Crystal	Symmetry	Case	Method	Remark	Result
Ca2PtSi	R3m	Au-for-Pt substitution, 1 of 7 replaced	BEEF-vdW	-	average DOS within approximately ±0.4 eV of the Fermi level 0.668 states/eV per atom
Nb8Ir	Fmmm	neutral Ir vacancy, 36 atoms per supercell	r2SCAN meta-GGA	-	mean outward NN displacement Δr around the defect -0.067 Å; maximum change in position of a host atom 0.085 Å
TlMnAsI6	P312	neutral As on the I site, 27 atoms per supercell	HSE06 hybrid DFT	doubtful	calculated widest gap in the density of states around E_F 1.090 eV; calculated occupied-unoccupied gap 1.090 eV; net magnetic moment of the simulation cell (spin only) 13 Bohr magnetons; max. atomic spin moment m_s 4.508 Bohr magnetons
Pd2Cu3Ga8	Cmmm	Si-for-Ga substitution (next to 4 Cu, 4 Ga and 2 Pd), 1 of 16 replaced	r2SCAN meta-GGA	-	energy of substitution 0.39 eV
Cs2SCl4Br2	I4/mmm	Se-for-Br substitution, 1 of 8 replaced	r2SCAN meta-GGA	-	a-axis length 7.547 Å; unit-cell edge length c 10.10 Å; average distance from the dopant site to its nearest neighbor 2.286 Å; volumetric strain based on volume per atom 0.176 %
TiVO4 (110) surface	Pmc2_1	10.4 Å thick layer	BEEF-vdW	doubtful: it includes the strain energy of another functional's geometry	γ_surf 0.37 J m-2
sodium copper trifluoride (100) surface	Pnma	8.3 Å thick layer	GGA-PBEsol	-	E_vac − E_F 6.25 eV
9R-BaRuO3	R-3m	-	r²SCAN+SOC	-	average DOS within approximately ±0.4 eV of the Fermi level 0.579 states/eV per atom
Cd3HgZn2Te6	P1	neutral Te vacancy (site 2 of 6), 36-atom supercell, elemental reference states	GGA-PBEsol	-	ΔE_f 1.93 eV
tungsten	-	Pt substitutional, 1 of 32 replaced	GGA-PBEsol	-	average DOS within approximately ±0.4 eV of the Fermi level 0.541 states/eV per atom
alpha-tantalum hemicarbide	-	Ir-for-Ta substitution, 1 of 18 replaced	GGA-PBEsol	-	average DOS within approximately ±0.4 eV of the Fermi level 0.327 states/eV per atom
TiP2O6F2	P-3	Ge-for-P substitution, 1 of 6 replaced	v2-sregTM	doubtful: the moment doesn't fit the electron count, so bands are partly filled on this k-mesh	net magnetic moment of the simulation cell (spin only) 0.777 Bohr magnetons; max. atomic spin moment m_s 0.049 Bohr magnetons
Mn3Fe4	C2/m	(100) surface, 8.0 Å film	HISS	-	magnetic moment 3.26 μB per atom
Ta4Nb4CN3	P3m1	neutral N vacancy (site 1 of 3), 48 atoms per supercell	r2SCAN meta-GGA	-	mean outward NN displacement Δr around the defect -0.006 Å; maximum change in position of a host atom 0.028 Å
NbRh2Pt	P4/mmm	Ti-for-Nb substitution, 1 of 8 replaced	GGA-PBEsol	-	energy of substitution -0.78 eV
ScIr2Ga4	R-3m	Sn-for-Ga substitution (10-fold site), 1 of 16 replaced	r²SCAN+rVV10	-	average DOS within approximately ±0.4 eV of the Fermi level 0.404 states/eV per atom
PtNi2Te3SeS2	P1	-	rev-vdW-DF2	-	E_f -0.32 eV per atom
Hf4Zr2AlAs2	Amm2	-	DFT-LDA	doubtful: it includes the strain energy of another functional's geometry	E_f -0.66 eV per atom
CdHg2S3 (100) surface	Cmc2_1	6.2 Å thick layer	MS1	doubtful: it includes the strain energy of another functional's geometry	γ_surf 0.14 J m-2
NiAu2 (110) surface	I4/mmm	4.0 Å thick layer	HSE06 hybrid DFT	doubtful	E_vac − E_F 4.99 eV
ZrTiS4	-	sheet	GGA-PBEsol	-	calculated widest gap in the density of states around E_F 0.281 eV; calculated occupied-unoccupied gap 0.281 eV
Au3Sb2	-	(0001) thin film, t ≈ 8 Å, outermost Au atoms replaced with Pt	v2-sregTM	-	E_vac − E_F 4.66 eV
Hf4VGa3	I4/mcm	-	GGA-PBEsol	-	mean atomic volume 17.6 Å3/atom
AsP5	Cm	atomically thin sheet, 1 monolayer	r²SCAN+rVV10	doubtful	ionization energy 5.24 eV
Y3Cu	P4/mmm	-	r²SCAN+SOC	-	calculated band gap 0.00 eV
MgZnO2	Cmmm	Cl-for-O substitution (site 3 of 4), 1 of 12 replaced	AM05	doubtful: it includes the strain energy of another functional's geometry	energy of substitution 4.97 eV
Ge4Si9C	Cm	-	DFT-LDA	-	average DOS within approximately ±0.4 eV of the Fermi level 0.068 states/eV per atom
Ta2Nb4As3P3	Cm	Ge-for-P substitution (next to 5 Nb and 1 Ta), 1 of 9 replaced	r²SCAN+rVV10+SOC	-	average DOS within approximately ±0.4 eV of the Fermi level 0.267 states/eV per atom
Sr2CoCuP2	P-6m2	neutral P on the Cu site, 24 atoms per supercell	r²SCAN+rVV10	doubtful	net magnetic moment of the simulation cell (spin only) 4.846 Bohr magnetons
PtPd2Al	I4/mcm	(101) surface, 11.1 Å film	mBEEF	-	E_vac − E_F 5.05 eV
Pt5NiGe4	Amm2	-	MACE-MPA-0 (machine-learned potential)	-	E_f -0.42 eV per atom
CaPd3Au2	R-3m	(0001) surface, 14.0 Å film	PET-OMat-S (machine-learned potential)	-	γ_surf 0.92 J m-2